DFT results

S2Se4Sn2Zr (No. 156), Bi_{Sn} (next to 3 S and 3 Se), 1 of 8 replaced by r2SCAN+D3(BJ) (remark: doubtful: the moment doesn't fit the electron count, so bands are partly filled on this k-mesh) => net spin moment of the cell 0.556 μB, largest spin moment on one atom 0.051 μB
AgCrSe3Sr (No. 11), Br_{Se} (next to 3 Ag and 1 Cr), Br doping level: 16.7% by TASK => net spin moment of the cell 7 μB, largest spin moment on one atom 3.791 μB
FeO8SbSr4 (No. 65), v_{O}[0] (next to 1 Fe), simulation box of 28 atoms by r2SCAN meta-GGA (remark: not the ground state) => net spin moment of the cell 8 μB, largest spin moment on one atom 3.672 μB
thallium trichlorostannate (No. 148), v_{Tl}[0], simulation box of 30 atoms by DFT-LDA => net spin moment of the cell 0.999 μB, largest spin moment on one atom 0.325 μB
MnSnSr (No. 129), v_{Sr}[0], simulation box of 24 atoms by DFT (PBEsol) (remark: doubtful) => net spin moment of the cell 0.000 μB
BaFe2P2O8 (R-3), Sn substituting for P, 12.5% Sn by r2SCAN meta-GGA => net spin moment of the cell 33 μB, largest spin moment on one atom 3.649 μB
wurtzite-stannite Ag2HgSe4Sn, vanadium incorporated on the Sn sublattice, 1 of 4 replaced by WC => net spin moment of the cell 0.926 μB, largest spin moment on one atom 1.145 μB
Ca4IrO6 (R-3c), In substituting for Ca (8-fold site), 1 in 16 by DFT (PBEsol) => net spin moment of the cell 3 μB, largest spin moment on one atom 0.415 μB
Cd2S3Zn (No. 8), P_{S} (site 5 of 6), 1 of 18 replaced by DFT (PBEsol) (remark: doubtful) => net spin moment of the cell 0.246 μB, largest spin moment on one atom 0.049 μB
YInAl2N4 (I-4), neutral Y vacancy, 40-atom cell by DFT-LDA => net spin moment of the cell 3 μB, largest spin moment on one atom 0.383 μB
CaPdO3 (P6322), Na substituting for Ca, 1 in 6 by r2SCAN meta-GGA => net spin moment of the cell 0.999 μB, largest spin moment on one atom 0.060 μB
InAl3Te4 (P63mc), As substituting for Te (site 1 of 4), 1 in 24 by HSE06+D3(BJ) (remark: doubtful) => net spin moment of the cell 0.500 μB, largest spin moment on one atom 0.113 μB